DFT results

When Fe8BaAs4 (I4/m, No. 87) is calculated with DFT-r2SCAN, the mean Bader atomic volume of barium is 25.5 Å3, the mean Bader atomic volume of iron is 12.4 Å3 and the mean Bader atomic volume of arsenic is 22.0 Å3.
We ran DFT-r2SCAN on ZnRuTi2 (P4/mmm, No. 123) and found that its ΔH_f is -0.51 eV per atom.